Crystal & Symmetry & Case & Functional & Result \\
\hline
ordered GaSe$_{0.875}$S$_{0.125}$ & P3m1 & - & optB86b-vdW & theoretical smallest direct gap 0.723 eV \\
α-quartz SiO$_{2}$ & - & (0001) plane strained biaxially by -1% & PET-OMAD-S+D3(BJ) (machine-learned potential) & energy relative to the unstrained cell 0.635 meV/atom; mean in-plane stress, positive in tension -0.841 GPa \\